Calculations on the (10-11) surface of Ti₆Ni₇ [R-3m] (thickness t = 4.0 Å) with MEAM (force field) yield a surface energy of 2.85 J/m².